crystal	symmetry	case	theory	remark	result
Cu7 Nb6(10-11)	R-3m, No. 166	film 4.2 angstroms in thickness	r2SCAN meta-GGA	-	average nearest-neighbour interatomic distance 2.444 angstrom; distance between the top and bottom atomic planes of the slab 3.097 angstrom; minimum distance between any two atoms 2.304 angstrom
Co2 Ni3 Pt2(11-20)	R-3m, No. 166	film 3.9 angstroms in thickness	r2SCAN meta-GGA	-	average nearest-neighbour interatomic distance 2.408 angstrom; distance between the top and bottom atomic planes of the slab 2.740 angstrom; minimum distance between any two atoms 2.239 angstrom
Ag1 Ba2 O6 Sb1(100)	I4/m, No. 87	film 8.4 angstroms in thickness	HSE06 hybrid DFT	-	average nearest-neighbour interatomic distance 2.090 angstrom; distance between the top and bottom atomic planes of the slab 7.675 angstrom; minimum distance between any two atoms 1.878 angstrom
Fe2 Ir5 Ni2	-	(001)-cut slab, about 11 Å thick, orientation given in the ordered crystal's axes, with copper in place of the outermost iron	DFT (PBEsol)	-	average nearest-neighbour interatomic distance 2.554 angstrom; thickness excluding van der Waals radii 9.311 angstrom; substituent–host nearest-neighbor distance in the film 2.615 angstrom
In1 Ti2(11-20)	P63/mmc, No. 194	film 7.0 angstroms in thickness	r2SCAN meta-GGA	-	average nearest-neighbour interatomic distance 2.786 angstrom; distance between the top and bottom atomic planes of the slab 5.131 angstrom; minimum distance between any two atoms 2.714 angstrom
As1 Mn1 Nb1(10-10)	P-62m, No. 189	film 11.1 angstroms in thickness	DFT (PBEsol)	not the ground state; doubtful	average nearest-neighbour interatomic distance 2.475 angstrom; distance between the top and bottom atomic planes of the slab 9.633 angstrom; minimum distance between any two atoms 2.367 angstrom
ordered Mg0.25Zn0.75Se0.75Te0.25(11-20)	P3m1, No. 156	film 4.1 angstroms in thickness	HSE06 hybrid DFT	-	average nearest-neighbour interatomic distance 2.427 angstrom; distance between the top and bottom atomic planes of the slab 2.785 angstrom; minimum distance between any two atoms 2.386 angstrom
ordered PtGe0.5Si0.5(010)	Pmc21, No. 26	film 12.0 angstroms in thickness	r2SCAN meta-GGA	-	average nearest-neighbour interatomic distance 2.424 angstrom; distance between the top and bottom atomic planes of the slab 10.71 angstrom; minimum distance between any two atoms 2.330 angstrom